DFT results

Within the study of doping limits (r²SCAN, against HSE06's band edges), CsGaSe2-mC64 is found to have a p-type doping limit above the valence-band top of -0.14 eV and a n-type doping limit below the conduction-band bottom of 0.08 eV. Within the study of doping limits (r²SCAN, against HSE06's band edges), MgSn3O7 (space group P-1) is found to have a p-type doping limit above the valence-band top of 1.73 eV and a n-type doping limit below the conduction-band bottom of -0.65 eV. Sr4Ga2O6Te (space group I4/mmm) was studied in the study of doping limits (r²SCAN+rVV10, against HSE06's band edges), where its p-type doping limit above the valence-band top equals -0.58 eV. Within the study of doping limits (r²SCAN, against HSE06's band edges), SrCaAgIO6 (space group P21) is found to have a p-type doping limit above the valence-band top of 1.01 eV.